compound	space group	case	functional	result
WCoNiSi6	P3m1	-	MACE-MPA-0 (machine-learned potential)	elastic constant C44 86.49 GPa
SrGa2	P6/mmm	-	MACE-MPA-0 (machine-learned potential)	elastic constant C44 28.15 GPa; Poisson's ratio (Hill average) 0.198; longitudinal speed of sound in a polycrystal 4.172 km/s; transverse speed of sound in a polycrystal 2.561 km/s; elastic Debye temperature 283.7 K
AsGa3P2	P3m1, #156	on the lattice of In3P2As	GFN1-xTB (tight binding)	elastic constant C44 24.56 GPa; Poisson's ratio (Hill average) 0.146; longitudinal speed of sound in a polycrystal 4.208 km/s; transverse speed of sound in a polycrystal 2.710 km/s; elastic Debye temperature 295.2 K
lithium indate	P4/mmm, #123	-	vdW-DF2	elastic constant C44 -8.84 GPa
AsIn3PSb	P3m1, #156	-	PET-OMAD-S+D3(BJ) (machine-learned potential)	elastic constant C44 18.74 GPa; Poisson's ratio (Hill average) 0.325; Vickers hardness (empirical estimate) 3.303 GPa; longitudinal speed of sound in a polycrystal 3.883 km/s; transverse speed of sound in a polycrystal 1.977 km/s; elastic Debye temperature 216.4 K
Cd4Hg2S3Se3	P3m1, #156	-	Stillinger-Weber (force field)	elastic constant C44 27.33 GPa; Poisson's ratio (Hill average) 0.276; longitudinal speed of sound in a polycrystal 3.972 km/s; transverse speed of sound in a polycrystal 2.209 km/s; elastic Debye temperature 246.2 K
BaGeO9Si3	P-6c2, #188	-	rigid-ion Morse (force field)	elastic constant C44 43.99 GPa; Poisson's ratio (Hill average) 0.289; longitudinal speed of sound in a polycrystal 7.108 km/s; transverse speed of sound in a polycrystal 3.875 km/s; elastic Debye temperature 542.2 K
N2TaTi	P-6, #174	-	MACE-MPA-0 (machine-learned potential)	elastic constant C44 99.93 GPa
ordered ZnSe0.4Te0.6	I-4m2, #119	-	PET-OMAD-S+D3(BJ) (machine-learned potential)	elastic constant C44 33.26 GPa; Poisson's ratio (Hill average) 0.315; longitudinal speed of sound in a polycrystal 3.965 km/s; transverse speed of sound in a polycrystal 2.062 km/s; elastic Debye temperature 235.6 K
ordered MgS0.8Se0.2	R3m, #160	-	MACE-MPA-0 (machine-learned potential)	elastic constant C44 15.70 GPa
Pb7S4Se3	R-3m, #166	-	SevenNet-0 (machine-learned potential)	elastic constant C44 33.54 GPa; Poisson's ratio (Hill average) 0.300; longitudinal speed of sound in a polycrystal 3.126 km/s; transverse speed of sound in a polycrystal 1.669 km/s; elastic Debye temperature 182.1 K
Cs3NbO8	I-42m, #121	-	MACE-MPA-0 (machine-learned potential)	elastic constant C44 11.38 GPa; Poisson's ratio (Hill average) 0.326; longitudinal speed of sound in a polycrystal 3.338 km/s; transverse speed of sound in a polycrystal 1.698 km/s; elastic Debye temperature 208.7 K
Ga4TeSeS2	P3m1	-	PET-OMAD-S+D3(BJ) (machine-learned potential)	elastic constant C44 18.53 GPa
GaAlP2	P3m1	-	GFN1-xTB (tight binding)	elastic constant C44 30.40 GPa
AuAl5S8	F-43m	-	PBE	elastic constant C44 49.37 GPa; Poisson's ratio (Hill average) 0.328; longitudinal speed of sound in a polycrystal 5.978 km/s; transverse speed of sound in a polycrystal 3.024 km/s; elastic Debye temperature 379.2 K
ordered Zn0.5Hg0.5Se	P-4m2, #115	-	PET-OMAD-S (machine-learned potential)	elastic constant C44 29.33 GPa; Poisson's ratio (Hill average) 0.335; longitudinal speed of sound in a polycrystal 3.468 km/s; transverse speed of sound in a polycrystal 1.729 km/s; elastic Debye temperature 196.5 K